First-principles data

| Crystal | Symmetry | System | Theory | Remark | Surface energy [J/m²] |
|---|---|---|---|---|---|
| (101̄0)-oriented SiAl₂ surface | P3̄m1, #164 | 17.2-Å-thick slab | PW91 | - | 0.76 |
| (0001)-oriented α-quartz GeO₂ surface | - | 7.6-Å-thick slab | DFT (PBEsol) | - | 0.85 |
| LiAg | P63/mmc | (10-10) surface, 10.2 Å film | revPBE | doubtful: it includes the strain energy of another functional's geometry | 0.56 |
| Li2Au5 | C2/m | (110) surface, 8.0 Å film | DFT (PBE) | - | 0.97 |
| Hf4ZrN5 | Immm | (010) surface, 6.8 Å film | DFT (PBEsol) | doubtful: it includes the strain energy of another functional's geometry | 1.80 |
| (110)-oriented SnSiO₄ surface | I4₁/amd, #141 | 7.0-Å-thick slab | revPBE+D3(BJ) | doubtful: it includes the strain energy of another functional's geometry | 1.41 |
| (110)-oriented CoNiAl₂ surface | P4/mmm, #123 | 6.1-Å-thick slab | DFT-LDA | doubtful: it includes the strain energy of another functional's geometry | 2.32 |
| (100)-oriented MgPb surface | Pmma, #51 | 8.0-Å-thick slab | r2SCAN+rVV10 | doubtful: it includes the strain energy of another functional's geometry | 0.52 |
| (110)-oriented In₆Sn surface | C2/m, #12 | 9.7-Å-thick slab | DFT (PBEsol) | - | 0.45 |
| (001)-oriented PtGe₂ surface | Pnnm, #58 | 7.3-Å-thick slab | DFT (PBE) | doubtful: it includes the strain energy of another functional's geometry | 0.99 |
| (112̄0)-oriented MgRuN₂ surface | R3m, #160 | 6.5-Å-thick slab | SevenNet-l3i5 (machine-learned potential) | - | 0.64 |
| (100)-oriented CoNiCu₂ surface | I4̄m2, #119 | 3.5-Å-thick slab | SevenNet-0 (machine-learned potential) | - | 1.78 |
| CoNiSi4 | C2/m | (100) surface, 18.7 Å film | DFT-LDA | doubtful: it includes the strain energy of another functional's geometry | 1.57 |
| (0001)-oriented β-Sn₃N₄ surface | - | 5.2-Å-thick slab | r2SCAN+D3(BJ)+SOC | doubtful: it includes the strain energy of another functional's geometry | 1.99 |
| (110)-oriented NiAgCu₂Al₂ surface | P4mm, #99 | 4.3-Å-thick slab | DFT (PBE) | - | 1.14 |
| (110)-oriented Fe₅CoNi₄ surface | P2/m, #10 | 4.3-Å-thick slab | MACE-MPA-0 (machine-learned potential) | - | 2.29 |